{"compound": "gaseous GaHMe⁺", "system": "singlet, cation of: hydrido(methyl)gallium", "method": "ωB97X-D3(BJ)", "ZPVE [eV]": 1.168, "smallest harmonic wavenumber [cm-1]": 454, "highest normal-mode frequency (harmonic) [cm-1]": 3166}
{"compound": "gaseous GaCl2(NH2)⁻", "system": "doublet, anion of: amidodichlorogallium", "method": "ωB97X-D3(BJ)", "ZPVE [eV]": 0.728, "smallest harmonic wavenumber [cm-1]": 94, "highest normal-mode frequency (harmonic) [cm-1]": 3614}
{"compound": "gaseous Ru(chd)(CO)2", "system": "name: dicarbonyl(1,3-cyclohexadiene)ruthenium", "method": "ωB97X-D3(BJ)", "ZPVE [eV]": 3.905}
{"compound": "gaseous InMe2(OH)⁻", "system": "doublet, anion of: hydroxodimethylindium", "method": "ωB97X-D3(BJ)", "ZPVE [eV]": 2.214}
{"compound": "gaseous [(Cu(iPr-amd))2]⁺", "system": "doublet, cation of: (N,N'-diisopropylacetamidinato)copper dimer", "method": "ωB97X-D3(BJ)", "ZPVE [eV]": 13.493}
{"compound": "gaseous In(EtCp)Me2⁻", "system": "doublet, rearranged, anion of: (ethylcyclopentadienyl)dimethylindium", "method": "ωB97X-D3(BJ)", "ZPVE [eV]": 5.677}
{"compound": "gaseous Zn(vinyl)2", "system": "name: divinylzinc", "method": "ωB97X-D3(BJ)", "ZPVE [eV]": 2.276}
{"compound": "gaseous InH2Et⁺", "system": "doublet, cation of: ethyldihydridoindium", "method": "ωB97X-D3(BJ)", "ZPVE [eV]": 2.045}
{"compound": "gaseous SnCl⁻", "system": "triplet, anion of: tin monochloride", "method": "ωB97X-D3(BJ)", "ZPVE [eV]": 0.016, "harm. freq. [cm-1]": 261}
{"compound": "gaseous RhF(NH2)", "system": "name: amidofluororhodium", "method": "ωB97X-D3(BJ)", "remark": "a ground state's spin is unsure", "ZPVE [eV]": 0.700, "smallest harmonic wavenumber [cm-1]": 104, "highest normal-mode frequency (harmonic) [cm-1]": 3665}
{"compound": "gaseous MoCpMe(CO)3⁻", "system": "doublet, rearranged, anion of: tricarbonyl(cyclopentadienyl)(methyl)molybdenum", "method": "ωB97X-D3(BJ)", "ZPVE [eV]": 3.986}
{"compound": "gaseous TaBr", "system": "name: tantalum monobromide", "method": "ωB97X-D3(BJ)", "remark": "a ground state's spin is unsure", "ZPVE [eV]": 0.017, "harm. freq. [cm-1]": 275}